DFT results

EtSH adsorbed on Si(100)-(2×1), with one OH and one H on each dimer, and every OH on the same side of the row, molecularly adsorbed at 0.85 per nm² by RPBE-D3//r2SCAN+rVV10 (remark: not checked against measurements) => ΔE$_{ads}$ (negative means binding) -0.52 eV
SiF$_{3}$I/MoSi$_{2}$(10-11) (hexagonal phase, Si termination) by r2SCAN+rVV10//rev-vdW-DF2 (remark: the same calculation in rev-vdW-DF2 missed its lab check) => binding energy to the surface (negative if bound) -0.38 eV, ΔE$_{f}$ [HF(g)/SiH$_{4}$(g)/HI(g)/H$_{2}$(g) reference] -5.11 eV
HfCl$_{4}$ on a suspended single layer of MoS$_{2}$, molecularly adsorbed at 0.72 per nm² by ωB97M-V//r2SCAN+rVV10 (remark: not checked against measurements) => ΔE$_{ads}$ (negative means binding) -0.54 eV
Bi(OtBu)3 adsorbed on α-cristobalite SiO2(101) with 4.9 single silanols per nm², coverage 0.61 per nm², intact by RPBE-D3//r2SCAN+rVV10 (remark: the same calculation in r2SCAN+rVV10 missed its lab check) => ΔE$_{ads}$ (negative means binding) -1.48 eV